Simulation summary

## TiMo7 (space group Cmmm), Ta replacing Ti (TaTi), 1 out of 4
MACE-MPA-0 (machine-learned potential) results
ΔE_sub: 0.22 eV

## HfZrTi2Si8 (space group Cm), Sb replacing Si (SbSi) (site 5 of 6), 1 out of 16
PET-OMat-S (machine-learned potential) results
ΔE_sub: 1.55 eV

## TaNbO5 (space group Pmm2), Ti replacing Nb (TiNb) (site 1 of 2), 1 out of 4
PBE results
ΔE_sub: 1.28 eV

## HfMoC2 (space group P-3m1), Nb substituting for Hf, 1 in 9
r2SCAN results
ΔE_sub: 0.72 eV

## YSc4N5 (space group R-3m), C replacing N (CN) (site 2 of 3), 1 out of 15
PBE results
remark: doubtful: it includes the strain energy of another functional's geometry
ΔE_sub: 3.88 eV

## As3SbSe2Te4 (space group Pm), S replacing Se (SSe) (6-fold site), 1 out of 8
PBEsol results
ΔE_sub: 0.10 eV

## NbWS2Se2 (space group P3m1), Sb replacing Se (SbSe) (next to 3 Nb), 1 out of 8
PBE results
remark: doubtful: it includes the strain energy of another functional's geometry
ΔE_sub: 1.53 eV

## NbAsP (space group C2/m), O replacing P (OP), 1 out of 12
r2SCAN results
remark: doubtful: it includes the strain energy of another functional's geometry
ΔE_sub: -0.58 eV

## NbSnS2Se2 (space group P2/m), P replacing S (PS), 1 out of 8
PBE results
remark: doubtful: it includes the strain energy of another functional's geometry
ΔE_sub: 1.39 eV

## In3GaAlP5 (space group R3m), Hg substituting for Ga, 1 in 4
PBE results
remark: doubtful: it includes the strain energy of another functional's geometry
ΔE_sub: 1.71 eV

## rock salt lead monoselenide, As replacing Se (AsSe), 1 out of 16
r2SCAN+rVV10 results
remark: doubtful
ΔE_sub: 1.49 eV

## Ru4AsP (space group P4mm), Ge replacing As (GeAs), 1 out of 4
PBEsol results
ΔE_sub: -0.02 eV

## NaBi (space group P4/mmm), Ge replacing Bi (GeBi), 1 out of 16
PET-MAD-S 1.6 (machine-learned potential) results
ΔE_sub: 0.69 eV

## CdZnTe2 (space group R3m), I replacing Te (ITe) (next to 3 Cd and 1 Zn), 1 out of 14
optB88-vdW results
remark: doubtful: it includes the strain energy of another functional's geometry
ΔE_sub: 0.36 eV

## Sn5Ge3 (space group P-43m), P replacing Ge (PGe), 1 out of 12
PET-OMAD-S (machine-learned potential) results
ΔE_sub: 0.09 eV

## B1 cadmium monosulfide, Zn replacing Cd (ZnCd), 1 out of 16
PBE+D3(BJ) results
remark: doubtful: it includes the strain energy of another functional's geometry
ΔE_sub: 0.21 eV

## Al3P2As (space group P1), Se replacing As (SeAs) (site 1 of 2), 1 out of 4
SevenNet-0 (machine-learned potential) results
ΔE_sub: -0.56 eV

## PbSnSeTe (space group R3m), Sb replacing Te (SbTe), 1 out of 7
PBEsol results
remark: doubtful: the cells may differ in a second way, such as a distortion that only some of them made, so their differences needn't come from the stated change
ΔE_sub: 0.78 eV

## TiTaSi4 (space group F222), Mo replacing Ti (MoTi), 1 out of 6
PBE results
ΔE_sub: 0.77 eV

## Cd3ZnTe4 (space group P-43m), Se replacing Te (SeTe), 1 out of 16
PET-OMAD-S+D3(BJ) (machine-learned potential) results
ΔE_sub: -0.38 eV

## Pb4S3Se (space group Pmmm), P replacing Se (PSe), 1 out of 4
r2SCAN results
remark: doubtful
ΔE_sub: 1.97 eV

## Mo2S3Te (space group P3m1), As replacing Te (AsTe), 1 out of 4
PET-OMat-S+D3(BJ) (machine-learned potential) results
ΔE_sub: -0.01 eV

## OsO3 (osmium(VI) oxide) (space group Pm-3m), N replacing O (NO), 1 out of 24
PBE results
remark: doubtful
ΔE_sub: 2.56 eV

## SnSi4C5 (space group I-4m2), As replacing C (AsC) (site 3 of 3), 1 out of 25
r2SCAN results
remark: doubtful
ΔE_sub: 2.99 eV